[PET-MAD-S 1.6 (machine-learned potential)] Ta3W2C5 [Immm, No. 71]: volume = 11 Å³ per atom
[r²SCAN] Ga3PAsSb [P3m1, No. 156]: density of states within about 0.2 eV of the Fermi level = 0.013 states/eV per atom
[LDA] MnP, (100) film, about 8 Å thick, with B for the outermost P: density of states within about 0.2 eV of the Fermi level = 1.022 states/eV per atom, spin polarisation near the Fermi level = -5.33 %, largest spin moment on one atom = 0.613 μB
[GGA-PBE] CoNiSi4 [C2/m, No. 12], neutral cobalt-on-silicon antisite defect (CoSi) (next to 3 Co, 1 Ni and 6 Si), supercell size: 36 atoms, reference: pure elements: defect formation energy = 1.1 eV
[LDA] ordered Mg0.5Zn0.5O [P3m1, No. 156], antimony at the magnesium position (SbMg) (site 1 of 3), 1/9 substitution: theoretical widest gap near the Fermi level = 1.402 eV, theoretical gap between filled and empty levels = 0.000 eV [experimental value: Mg0.5Zn0.5O (alloy): band gap = 4.5 eV (film)]
[MACE-MPA-0 (machine-learned potential)] CdYO2Br [P2_1/m, No. 11]: energy of formation = -2.3 eV per atom
[GGA-PBEsol] CuAlTi2O6 [R3, No. 146], neutral copper vacancy (VCu), supercell size: 40 atoms, reference: pure elements: defect formation energy = -0.3 eV
[GGA-PBE] ordered Ge0.75Si0.25 [Imm2, No. 44], neutral germanium vacancy (VGe) (next to 4 Ge), supercell size: 32 atoms: theoretical gap between filled and empty levels = 0.000 eV
[HSE06] SnSi2Ge3(100) slab [I-4m2, No. 119], H-capped slab of thickness 6.1 Å: electron affinity = 3.1 eV
[GGA-PBEsol] Y2InN3 [I4/mmm, No. 139], neutral native indium interstitial (In(i)), supercell size: 30 atoms, reference: pure elements: defect formation energy = 7.2 eV
[GGA-PBEsol] CoPtCu [P3m1, No. 156], silver at the copper position (AgCu), x_Ag = 25%: density of states within about 0.4 eV of the Fermi level = 0.958 states/eV per atom, spin polarisation near the Fermi level = -63.70 %, net spin moment of the cell = 7.597 μB, largest spin moment on one atom = 1.752 μB
[GGA-PBE] B1 NaBr(001) slab, 11.8 Å slab (remark: doubtful: it includes the strain energy of another functional's geometry): surface energy = 0.1 J/m² [experimental value: surface energy = 0.178 J/m² ((001) face, extrapolated to 0 K, cleavage or contact angle)]
[HSE06@PBE] InSe(001) slab [Pnnm, No. 58], 10.3 Å slab: ionization potential = 5.8 eV
[LDA] ZrO2(100) slab [P4_2/nmc, No. 137], 9.0 Å slab: theoretical smallest direct gap = 3.041 eV [experimental value: ZrO2 (tetragonal, P42/nmc): smallest direct gap = 5.87 eV (film, nanostructure, 5 nm layers in Al2O3 nanolaminate, Al2O3 absorption subtracted, optical transmission and reflection)]
[GGA-PBE] BiYO3 [P3m1], (11-20) surface, 5.6 Å film: mean distance to the nearest neighbour = 2.149 Å, distance between the film's outermost nuclei = 4.164 Å, shortest distance between two atoms = 2.066 Å
[PW91] gamma-CuBr(110) slab, 15.8 Å slab (remark: doubtful: it includes the strain energy of another functional's geometry): surface energy = 0.0 J/m²